DFT results

YScGa2N4 (R3m), on the lattice of YScIn2N4 / PBEsol (remark: doubtful: a control may not isolate what it is meant to, or may not be quite as described) / CBM effective mass 0.32 m₀
S1 Se7 Sn3 Ti1 (P3m1, trigonal) / MVS / CBM effective mass 0.95 m₀
C2HCl5 (Pnma, orthorhombic), at 1.5 GPa / optB88-vdW / CBM effective mass 2.22 m₀
Al1 H6 Li1 Rb2 (Fm-3m, cubic) / r2SCAN / CBM effective mass 0.46 m₀
Ge1 Li1 Rh1 Zr1 (F-43m, cubic) / TASK (remark: doubtful) / CBM effective mass 4.01 m₀
cubic perovskite RbCaH3, (001) in-plane biaxial strain of +2.4%, no out-of-plane cell relaxation / r2SCAN (remark: doubtful) / CBM effective mass 0.52 m₀
Ca1 O4 Si4 (I41/amd, tetragonal) / BEEF-vdW / CBM effective mass 1.27 m₀
Cd3 Se3 Te1 Zn1 (R3m, rhombohedral) / PBEsol / CBM effective mass 0.05 m₀